First-principles data

With r2SCAN + T-matrix and Boltzmann transport, we obtain for selenium substituting for carbon (Se(C)) in 3C-SiC (charge +2, no free-carrier scattering, 1e20 defects/cm³) (remark: this method missed its lab check on dopants that give free carriers; the defect's scattering is probably a little low; may not be converged in the phonon mesh) a 300 K lattice thermal conductivity with phonon MFPs boundary-limited to 20 nm of 28.9 W/(m K), a 300 K lattice thermal conductivity with phonon MFPs boundary-limited to 100 nm of 60.8 W/(m K) and a 300 K lattice thermal conductivity with phonon MFPs boundary-limited to 1000 nm of 99.5 W/(m K).